Computed values

* MnCo$_{2}$Pt$_{4}$Ni (P2/m): GGA-PBEsol electronic DOS in a window of about ±0.2 eV centered on the Fermi energy 1.236 states/eV per atom, spin polarization around the Fermi energy -35.13 %, maximum local spin moment 3.230 μ_B